DFT results

When the Sb_i defect in α-AgSbS2 in C2/c is calculated with r2SCAN with HSE06 band edges (remark: further charges may be stable), the PL band width W(300 K) for hole capture by the 0 state is 0.36 eV. We ran PBE0 on the Ga_Al–Cu_i center in α-Al2O3 in R-3c and found that its pair binding energy for (Ga_Al-Cu_i)³⁺ from Ga_Al⁰ + Cu_i³⁺ (positive = bound) is 0.13 eV, its pair binding energy for (Ga_Al-Cu_i)²⁺ from Ga_Al⁰ + Cu_i²⁺ (positive = bound) is 0.07 eV and its pair binding energy for (Ga_Al-Cu_i)⁺ from Ga_Al⁰ + Cu_i⁺ (positive = bound) is 0.07 eV. When In on Ga's site next to Sc on Ga's site in wurtzite GaN in P63mc is calculated with HSE06 (remark: shallow levels aren't counted), the stable charge state for all Fermi levels in the gap is 0 e. We ran r2SCAN with HSE06 band edges on the Mg_Al defect in Al2(CN2)3 in R-3c (in equilibrium with the phases into which the crystal would decompose) (remark: further charges may be stable) and found that its ΔEf(q = 0) with the Fermi energy at the VBM is 1.56 eV and its ΔEf(q = -1) with the Fermi energy at the VBM is 2.55 eV. We ran r2SCAN+U+rVV10 on a random substitutional alloy of VMoxP1−xO5 (x = 0.75) in P4/n and found that its E_form is -2.17 eV/atom. When the O_i defect in ZnSb2O6 in P42/mnm is calculated with r2SCAN with HSE06 band edges, the no. of unpaired electrons for defect charge +2 is 0.00, the no. of unpaired electrons for defect charge +1 is 1 and the no. of unpaired electrons for defect charge 0 is 0.00. When the N_O defect in moskvinite-(Y) (KNa2YSi6O15) (site 8h at 0 0.12 0.41) is calculated with r2SCAN with HSE06 band edges (remark: further charges may be stable), the zero-phonon energy for electron capture at a centre of charge 0 is 3.86 eV, the reorganization energy for electron capture by the q = 0 defect is 1.46 eV, the average phonon energy for electron capture in charge state 0 is 87 meV, the lower bound on the HR factor for electron capture at charge 0 is 16.8, the classical nonradiative multiphonon (NMP) barrier for electron capture in charge state 0 is 0.99 eV and the peak photon energy emitted if electron capture by the 0 charge state is radiative is 2.40 eV. When the V_Sn defect in Ag2SnSe3 in Imm2 (in the growth that favours it most) is calculated with r2SCAN+rVV10 with HSE06 band edges, the ΔHf (EF = E_VBM + Eg/2) is 1.47 eV. When Mg hopping between interstitial positions in monoclinic ZrO2 (q=+2) is calculated with HSE06 (remark: this method missed its lab check), the energy barrier for migration in three dimensions is 2.40 eV. We ran r2SCAN with HSE06 band edges on vanadium replacing In in bixbyite In2O3 in Ia-3 (site 24d at 0.28 0 0.25) (remark: further charges may be stable) and found that its ZPL energy for hole capture by the +1 charge state is 1.66 eV, its E_rel (h⁺ capture at q = +1) is 0.65 eV, its average phonon energy for hole capture in charge state +1 is 66 meV, its lower bound on the HR factor for hole capture at charge +1 is 9.9, its classical hole capture barrier from the configuration coordinate diagram (initial charge +1) is 0.39 eV and its emission maximum assuming radiative hole capture by a center of charge +1 is 1.01 eV. When Zn on Cu's site in Cu2MoO4 in Fddd is calculated with HSE06, the (+/-) thermodynamic transition level above the valence band edge is 1.79 eV and the (+/-) thermodynamic transition level below the conduction band edge is 0.75 eV. We ran r2SCAN with HSE06 band edges on P on Y's site in cubic Y2O3 in Ia-3 (site 24d at 0.28 0 0.25, in the growth that favours it most) (remark: further charges may be stable) and found that its ΔEf(q = +2) with the Fermi energy at the VBM is -3.84 eV, its ΔEf(q = +1) with the Fermi energy at the VBM is 0.71 eV and its ΔEf(q = 0) with the Fermi energy at the VBM is 3.59 eV.